DFT results

With DFT (r2SCAN), we obtain for a randomly substituted solid solution of SrScTbS₄ (Pnma) a mixing energy of 10.3 meV/atom, an interaction parameter of 0.144 eV per shared site, a density of 4.28 g/cm³ and a volume above Vegard's law of 0.2 %.